According to DD-RSH-CAM, Zn on Al's site in InAlP2 (P-4m2) has a distance from the Zn atom to its nearest neighbour, P (charge 0) of 2.40 Å, a displacement of the Zn atom from the lattice site (charge 0) of 0.02 Å, a distance from the Zn atom to its nearest neighbour, P (charge -1) of 2.41 Å and a displacement of the Zn atom from the lattice site (charge -1) of 0.01 Å.